Simulation summary

Task: estimate the r2SCAN+rVV10 result for a C atom (bonded to 3 H and N; C-N 1.46 Å) of intact adsorbed SiH2(NMe2)2 on Ru(0001), with a quarter layer of O in hcp hollows (2×2) (coverage 0.99 per nm²) (remark: at best metastable, as a reacted form is lower; a bond of the surface opens).
Answer: shortest bond length C-H 1.09 Å, longest bond length C-H 1.11 Å and height above the adsorbate-free surface's top heavy atom 1.5 Å